Task: estimate the PBEsol+D3(BJ) result for a (010) slab of orthorhombic CdHgS2 (space group Pmc21) (21.5 Å film).
Answer: electron affinity 5.27 eV

Q: What does LAK give for a (11-20) slab of rhombohedral ZnAlAsSe (space group R3m) (8.0 Å film)?
A: The electron affinity is 3.46 eV.

Q: What does LDA give for a (10-11) slab of trigonal lithium hexafluorozirconate (6.3 Å film)?
A: The electron affinity is 3.36 eV.

Task: estimate the HSE06 result for a 2D sheet of monoclinic chromium thiophosphate (CrPS4) (space group C2/m) (1 layer).
Answer: electron affinity 4.41 eV